crystal  symmetry  system  functional  electron affinity (EA) [eV]
(0001) hexagonal GeO$_2$ surface  -  5.8 Å thick film  PBE+D3(BJ)  6.1
Ga3AlP2As2  R3m  (11-20) surface, 3.9 Å film  PBEsol  3.8
(11$\bar{2}$0) Al$_2$As$_3$Ga surface  P3m1  8.0 Å thick film  LDA  4.4
(100) BaHfTe$_3$ surface  Pnma  12.0 Å thick film  PBE0@PBE  3.7